formula, symmetry, method, remark, ΔH_f [eV atom⁻¹]
Ba5SrS3I6, #8, rVV10, -, -2.15
Sc4CS3, #65, HSE06 hybrid DFT, doubtful: it includes the strain energy of another functional's geometry, -1.80
Ti3MnPd4, #123, WC, doubtful: it includes the strain energy of another functional's geometry, -0.55
LuAlH5F, I4mm, PBEsol+D3(BJ), -, -0.77
Ge5Si, #11, optB88-vdW, doubtful: it includes the strain energy of another functional's geometry, 0.03
Hf3Pd2CuZn3, P-62m, r2SCAN meta-GGA, -, -0.48
CuAgB2F10, #75, SCAN, doubtful: it includes the strain energy of another functional's geometry, -2.40
CsSbF4, #5, DFT-LDA, doubtful: it relaxed to a cell whose proportions differ from the given one's by over 8%, -2.61